DFT results

When an unsupported 6-cation-layer (111) slab cleaved from ferroelectric o-Hf₀.₅Zr₀.₅O₂ (Pca21) (polar axis c, Hf and Zr in alternate planes, with 1 × (OH⁻ added on the positive face and H⁺ added on the negative face), doped with 2 Gd for Hf and 1 O vacancy per 45 Å² cell, dopants in the middle layers) is calculated with r2SCAN+rVV10 (remark: not checked against measurements; the doped film is only metastable), the mean effective coordination number of Gd is 7.7, the mean bond length of Gd is 2.353 Å, the mean Bader charge of Gd is 2.13 e, the shortest distance from Gd to Gd is 3.66 Å, the shortest distance from Gd to O vacancy is 3.46 Å and the mean change in the bond vectors far from the dopants is 0.11 Å.